Simulation summary

Q: What does LDA on r2SCAN+rVV10 geometries give for a substrate-free ZrO$_{2}$ film with a thickness of 2 cation layers, cut parallel to the (111) plane of the polar Pca21 crystal (c-axis polarization, 4 H$_{2}$O added to each side of the slab, in-plane cell area 46 Å²) (remark: the same calculation in r2SCAN+rVV10 missed its lab check; includes the effect of the field from its faces' net charge)?
A: The binding energy per adsorbed H$_{2}$O relative to the pristine film (negative for favorable binding) is -1.484 eV.

Task: estimate the HSE06 on r2SCAN+rVV10 geometries result for a freestanding HfO$_{2}$ membrane with (110) faces and 2 cation layers, derived from the tetragonal P42/nmc polymorph (each surface loses 2 O per 26 Å² cell and gains 2 F per O lost, hkl referred to a 3.6 × 3.6 × 5.2 Å cell) (remark: not checked against measurements; the film left that phase as it relaxed, and what it became depends on the search; the bare film was held to its symmetry).
Answer: E$_{sub}$ per substitution of 2 F for one O on the pristine slab, using HF and producing H$_{2}$O (negative when energetically favoured) -3.529 eV